compound & space group & method & static relative permittivity \\
\hline
Ba2NdBiO6 & C2/m & r2SCAN & 23 \\